Simulation summary

compound	space group	system	method	result	expt.
trigonal Ga2GeSb	#164	-	r2SCAN+rVV10	D_calc 5.80 g/cm^3; ΔE vs. competing phases 152 meV per atom; cohesive energy of the solid 3.18 eV atom⁻¹; Fermi-level density of states 0.25 per eV per atom	-
monoclinic GaO6Y3	#6	non-spin-polarized	r2SCAN+U	D_calc 5.59 g/cm^3	-
tetragonal B2MnMo2	#127	-	r2SCAN meta-GGA	D_calc 8.36 g/cm^3; ΔE vs. competing phases -64 meV per atom; cohesive energy of the solid 5.86 eV atom⁻¹; Fermi-level density of states 0.33 per eV per atom	-
triclinic CoCrF7	#1	-	r2SCAN+U+rVV10	D_calc 3.13 g/cm^3; ΔE vs. competing phases 50 meV per atom	-
orthorhombic Cu2InNi	#63	-	r2SCAN meta-GGA	D_calc 9.36 g/cm^3; ΔE vs. competing phases 70 meV per atom; cohesive energy of the solid 3.75 eV atom⁻¹; Fermi-level density of states 0.40 per eV per atom	-
FePd6Au	I41/amd	-	r2SCAN meta-GGA	D_calc 12.33 g/cm^3; ΔE vs. competing phases 26 meV per atom; cohesive energy of the solid 4.19 eV atom⁻¹; Fermi-level density of states 0.62 per eV per atom	-
pyrochlore Nb2O7Y2	-	-	r2SCAN meta-GGA	D_calc 5.76 g/cm^3; ΔE vs. competing phases 79 meV per atom; cohesive energy of the solid 7.03 eV atom⁻¹; Fermi-level density of states 0.03 per eV per atom	-
tetragonal ordered BeTe0.75Se0.25	#115	-	r2SCAN meta-GGA	D_calc 4.87 g/cm^3; ΔE vs. competing phases 28 meV per atom; cohesive energy of the solid 3.62 eV atom⁻¹	-
hexagonal calcium telluride (CaTe)	#194	-	r2SCAN meta-GGA	D_calc 4.24 g/cm^3; cohesive energy of the solid 4.06 eV atom⁻¹	CaTe (B1, Fm-3m): density 4.33 g/cm³; CaTe (Fm-3m): cohesive energy 662 kJ/mol (heats of formation)
Ga2SiS5	P2	-	r2SCAN+rVV10	D_calc 3.22 g/cm^3; ΔE vs. competing phases 13 meV per atom; cohesive energy of the solid 4.06 eV atom⁻¹	-
orthorhombic C2Fe2Y	#70	-	r2SCAN meta-GGA	D_calc 6.74 g/cm^3; ΔE vs. competing phases 125 meV per atom; Fermi-level density of states 0.61 per eV per atom	-
rhombohedral CuFeLi2O9Rh4	#160	-	r2SCAN+U	D_calc 6.46 g/cm^3; ΔE vs. competing phases 32 meV per atom	-